[PET-OMat-S (machine-learned potential)] Zn₄SiIBr₃ (space group #215): lowest optical phonon at the zone centre (negative if imaginary) = -123.8 cm⁻¹
[PBE+D3(BJ)] ordered Ge₀.₅Si₀.₅O₂ (space group #65), under +2.25% shear between [001] and [100]: lowest optical phonon at the zone centre (negative if imaginary) = 161.5 cm⁻¹
[PET-OMat-S (machine-learned potential)] FeSi (space group P213), on the lattice of RuSi: lowest optical phonon at the zone centre (negative if imaginary) = 155.6 cm⁻¹
[DFT-PBE] Ti2NbN3 (space group P-3m1): lowest optical phonon at the zone centre (negative if imaginary) = 156.1 cm⁻¹
[DFT (LDA)] CdHgS2 (space group P3m1), +1.6% biaxial strain in the (10-10) plane: lowest optical phonon at the zone centre (negative if imaginary) = 30.59 cm⁻¹
[SevenNet-l3i5 (machine-learned potential)] Zr₂CoCu (space group #6): lowest optical phonon at the zone centre (negative if imaginary) = 78.87 cm⁻¹
[PET-OMat-S (machine-learned potential)] Al₈As₇Bi (space group #25): lowest optical phonon at the zone centre (negative if imaginary) = 43.24 cm⁻¹
[SevenNet-l3i5 (machine-learned potential)] NbSnSi₄Ge₆ (space group #21): lowest optical phonon at the zone centre (negative if imaginary) = 41.18 cm⁻¹